formula; symmetry; case; functional; result
Na2HgTe; Fm-3m; -; HSE06; theoretical direct band gap 1.11 eV
AcPtSn; P-62m; -; r2SCAN; magnetic moment per atom 0.0 μB/atom
Al7P5Se3; P3m1; -; r2SCAN; ε_∞ (r2SCAN) 6.85
GdLu2Al5O12; I4_1/acd; -; HSE06; theoretical band gap 6.3 eV
Rb3Al2H3F6; P6_3/m; -; HSE06; theoretical direct band gap 5.11 eV
Be(HCO3)2; P4_122; -; G0W0@r²SCAN; theoretical G0W0 band gap 10.33 eV
In2GaAlN4; R3m; (11-20) surface; r²SCAN+rVV10; ionisation energy 5.3 eV
Mg7Hg8TcSe8S8; R3m; -; HSE06; theoretical band gap 1.2 eV